DFT results

trigonal Mo2 S8 Ti1 (space group P-3m1, trigonal), at a pressure of 3 GPa by r2SCAN+D3(BJ) (remark: doubtful: the cell's symmetry or starting geometry may have kept it from a lower structure) => lattice parameter a 7.251 Å, lattice parameter c 4.681 Å, crystallographic density Dx 3.866 g cm⁻³, mean distance to the closest neighbouring atom 2.246 Å, minimum first-shell distance around Ti 2.351 Å, longest Ti bond length in the first coordination shell 2.351 Å
urea (CH4N2O) (space group P-421m), at 2 GPa by CHGNet 0.3.0+D3(BJ) (machine-learned potential) => lowest optical-branch frequency at the BZ center (negative for an imaginary mode) -65.21 cm⁻¹